rhombohedral Mg2Zn3O5 [R-3m, #166], +2% uniaxial strain parallel to [11-20] by DFT (PBE) → directionally averaged hole effective mass (harmonic mean) 1.196 m_0, strain-induced change in total energy 2.433 meV per atom, σ_uniaxial (tensile > 0) 3.998 GPa
tetragonal Cs2SnPbCl6 [P4/mmm, #123], -1% (001) biaxial strain by PET-MAD-S 1.6+D3(BJ) (machine-learned potential) → volume per atom 34 Å3/atom
trigonal CaCr2Si2O8 [P-3c1, #165] by r2SCAN meta-GGA → magnetic moment per atom 0.0 Bohr magnetons per atom
orthorhombic GeTiO4 [Cmmm, #65], in the unit cell of GeSiO4 by DFT (PBEsol) → ε(0) 27
hexagonal Ga2BiBr [P-6m2, #187] by rev-vdW-DF2 → formation energy per atom -0.2 eV/atom
trigonal Hg4SSe2Te [P3m1, #156] by PET-MAD-S 1.6 (machine-learned potential) (remark: without LO-TO splitting) → highest optical phonon frequency at Γ 238 cm^-1
monoclinic PtNiGeSi [Pm, #6], under an applied pressure of 2.5 GPa by DFT (PBEsol) → unit cell dimension a 5.426 angstrom, unit-cell edge length b 3.475 angstrom, lattice parameter c 5.836 angstrom, density 10.70 g/cc, mean nearest-neighbour distance 2.345 angstrom, shortest Pt–X distance (X in the first shell) 2.366 angstrom
tetragonal Sr2TiZrO6 [P4/mmm, #123], under an applied pressure of 4 GPa by PET-MAD-S 1.6 (machine-learned potential) → volume per atom 13 Å3/atom
monoclinic LaScSi2O7 [C2, #5] by PW91 → average electron effective mass 2.30 m_0
monoclinic HfVO4 [P21, #4], ferromagnetic configuration by mBJ → magnetic moment per atom 0.2 Bohr magnetons per atom
trigonal HfZrNbN3 [P3m1, #156], +3.6% (10-10) biaxial strain by DFT (PBE) → lattice parameter c 16.17 angstrom, density 9.296 g/cc, mean nearest-neighbour distance 2.245 angstrom, shortest N–X distance (X in the first shell) 2.206 angstrom, maximum distance from N to its first-shell neighbors 2.379 angstrom, out-of-plane strain normal to (10-10) -2.853 %
hexagonal CoSi [P63/mmc, #194] by RPBE → mean density of states in a window of roughly ±0.2 eV centred on E_F 0.832 states/eV per atom
tetragonal Y5Mn2Fe8 [I41/a, #88] by DFT (PBE) → volume per atom 16 Å3/atom
Bi2Br2ClI3, nanosheet by MS2 (remark: doubtful) → ionization potential (IP) 7.0 eV
rhombohedral TaWC2 [R-3m, #166] by DFT (PBE) (remark: doubtful: it includes the strain energy of another functional's geometry) → formation energy per atom -0.2 eV/atom
hexagonal HfC [P63mc, #186] by DFT (PBEsol) → volume per atom 14 Å3/atom